DFT results

compound; case; theory; remark; energy relative to the stoichiometric interface (O2 reference at 0 K, uncorrected) [eV per O added]
a shorted capacitor of polar (Pca21) Hf0.5Zr0.5O2 (001) between RuAl(110) electrodes; 8 cation planes thick, ordered alloy, CsCl-type RuAl strained to fit the film, abrupt single-domain model, polarization counted from cubic fluorite, with 1 O added for each outermost cation at its top interface, polarized away from the top interface; PBEsol on r2SCAN+rVV10 geometries; "not checked against measurements; an electrode reconstructed; includes any change in the interface's reconstruction"; -3.30